Simulation summary

formula; space group; theory; E_f [eV atom⁻¹]
zirconium tungsten nitride ZrWN2; R-3m, No. 166; DFT-PBEsol; -1.01
tantalum niobium rhenium sulfide TaNb2ReS8; P2/m, No. 10; r²SCAN+D3(BJ); -1.03